[r2SCAN+rVV10] GaNbO4(1 1 0) slab [I4_1md, tetragonal], 9.3 Å thick film: IP = 8.22 eV
[r2SCAN] Ba2Zn2PAsO [Cm], (010) surface, 6.1 Å film: IP = 3.78 eV
[r2SCAN] Sc5AlN6 [Cmmm], (010) surface, 13.2 Å film: IP = 3.43 eV
[rVV10] As2STe2 [R-3m, rhombohedral], sheet, 1 ML: IP = 5.16 eV
[HSE06] AlHSiSr(11-20) slab [P3m1, trigonal], 12.6 Å thick film: IP = 4.31 eV
[PBEsol] CSY2(11-20) slab [P6_3/mmc, hexagonal], 3.7 Å thick film: IP = 3.07 eV
[HSE06] BeI3Rb(0 0 1) slab [C2/m, monoclinic], 18.0 Å thick film: IP = 6.42 eV
[HSE06] CaPS3, S_P^{0} in a sheet, 40-atom supercell (remark: doubtful): IP = 5.82 eV
[LDA] K2S3(1 0 0) slab [Cmc2_1, orthorhombic], 3.6 Å thick film: IP = 4.61 eV
[HSE06] CdS3Zn2(11-20) slab [R3m, rhombohedral], 7.8 Å thick film: IP = 6.78 eV
[EV93] Li2O(1 0 0) slab [P4_2/mnm, tetragonal], 10.7 Å thick film: IP = 2.92 eV
[r2SCAN+D3(BJ)-ATM] MoS3SeW [Cm, monoclinic], sheet, 1 ML (remark: doubtful): IP = 6.08 eV
[r2SCAN+D3(BJ)] I2S2Zr [C2/m, monoclinic], sheet, 4L: IP = 6.24 eV
[SG4] HgI2, sheet: IP = 6.32 eV
[HSE06] ordered GaSe0.5S0.5, sheet: IP = 6.49 eV
[r2SCAN] Fr2Se3 [Cmc21], (110) surface, 19.5 Å film: IP = 3.80 eV
[HSE06+D3] Se4SnTi [P2/c, monoclinic], sheet, 1 ML: IP = 6.29 eV
[r2SCAN+rVV10] MoSTe3W [P2_1/m, monoclinic], sheet, 1 ML (remark: doubtful): IP = 5.35 eV
[PBEsol+D3(BJ)] GaInSSe [P3m1, trigonal], sheet, 1 ML (remark: doubtful): IP = 5.83 eV
[HISS] In2TeSe [Cm], sheet, 1 layer (remark: doubtful): IP = 5.90 eV
[HSE06] BrMgSbSe2, (110) film, thickness: approx. 11 Å, indexing: ordered cell, substitution: I for outermost Br: IP = 6.22 eV
[rVV10] GeS3Si [P2_1/c, monoclinic], sheet, 1 ML: IP = 5.97 eV
[r2SCAN] Al2Ga3N2P3(0 1 0) slab [Cm, monoclinic], 7.1 Å thick film: IP = 5.70 eV
[HSE12s] ordered MoS1.5Te0.5 [C2/m, monoclinic], sheet, 2L: IP = 6.39 eV